compound; symmetry; case; theory; calculated E_gap [eV]
BeZnO2; I-42d; +1.5% biaxial strain in the (100) plane; hybrid DFT (HSE06); 4.54
AgHg2AlO4; I-42m, No. 121; -; DFT (PBEsol); 0.00